Calculated properties

Q: What does r2SCAN give for Ni4SiGe3 [Pm] (remark: doubtful: it includes the strain energy of another functional's geometry)?
A: The formation energy referenced to the Pnma phases of NiGe and NiSi is 7.832 meV atom⁻¹.